At the GGA-PBEsol level, Lu+Ta co-substituted Hf₀.₅Zr₀.₅O₂ with the tetragonal P42/nmc structure (cation-site fractions: 12.5% Lu, 12.5% Ta) (stress-free, one quasi-random Hf12Zr12Lu4Ta4O64 cell) (remark: not checked against measurements) shows a pseudocubic short-axis length of 5.074 angstrom, an intermediate edge length of the pseudocubic cell of 5.086 angstrom and a longest cell edge in the pseudocubic setting of 5.168 angstrom.
At the HSE06-D3//r2SCAN+rVV10 level, benzene adsorbed on amorphous Al2O3 with 7.2 OH per nm² (coverage 0.90 per nm², intact) (remark: not checked against measurements; one small patch, and a learned potential made the glass; the surface is metastable, as it has a lower form) shows an adsorption energy, negative when adsorption is favourable of -0.80 eV.
According to HSE, P on O's site in α-quartz SiO2 (P3221) (net spin 1 μB at charge +2 and 2 μB at charge +1, in a metastable form at charge +1) (remark: it has rearranged away from the named sites) has a ΔQ (+2/+1) of 8.63 amu^½ Å and a maximum atomic displacement between charge states +2 and +1 of 0.75 angstrom.
According to RPBE on rescaled r2SCAN geometries, a free-standing [111] NW (diameter 0.59 nm) of cobalt monosilicide (P2₁3, no. 198) (20 atoms per repeat, as Co10Si10) (remark: this method missed its lab check on elements' work functions) has a work function of 4.32 eV.